First-principles data

At the DFT-PBE level, a neutral vacancy on the Ag sublattice (site 4 of 5) in orthorhombic Ag₁₁CuSn₄ intermetallic (space group Fmm2, No. 42) (32-atom cell) shows an electronic DOS in a window of about ±0.4 eV centered on the Fermi energy of 0.295 states/eV per atom.
At the r2SCAN+rVV10 level, TaWCN (space group Cm) shows an electronic DOS in a window of about ±0.4 eV centered on the Fermi energy of 0.093 states/eV per atom.